RPBE predicts that Ir on Si's site in CoSi [P213] (remark: it's magnetic in only some functionals) has a μ_Ir of the defect atom (local, > 0 if aligned with the cell moment) of 0.00 μ_B.